Cs2Be2PtSe4 (space group C2/m, no. 12), no spin / r2SCAN+rVV10 / V/N 25.2 Å³ per atom
Re3Rh (space group P6_3/mmc, no. 194) / r2SCAN / volumetric mass density 19.09 g cm⁻³ / formation energy with respect to competing phases -52 meV/atom / cohesive energy 7.19 eV/atom / DOS at the Fermi level 0.85 per eV per atom
BeIF (space group Cmc2_1, no. 36) / HSE06+D3 / net spin moment 0.00 μ_B/atom
Th2Ti2Sn2O3 (space group I4/mmm, no. 139) / r2SCAN / volumetric mass density 8.44 g cm⁻³ / formation energy with respect to competing phases 78 meV/atom / cohesive energy 6.28 eV/atom / DOS at the Fermi level 0.29 per eV per atom
LuBiTa2O8 (space group I-4, no. 82) / HSE06 / calculated direct band gap 4.86 eV
Pd3Zn4 (space group I4/mmm) / r2SCAN / calculated band-gap energy 0.00 eV
Mn3W2Br12 (space group C2/m, no. 12) / r2SCAN+U+rVV10 / V/N 29.7 Å³ per atom
Li4OsO5 (space group P-1) / r2SCAN / V/N 8.7 Å³ per atom